Simulation summary

clean TiN(100) surface, inhibitor layer of 1-octanethiol (bound by OctSH → C8H17S* + ½ H2), 1.78 nm² supercell, coverage of 0.6 molecules/nm² by r2SCAN+rVV10 → mean interatomic distance of the S-Ti bonds to the surface 2.68 Å, mean net Bader charge of the largest adsorbed fragment per molecule -0.69 e, change in cell dipole moment relative to the uninhibited surface, positive with the positive end outward -0.16 e Å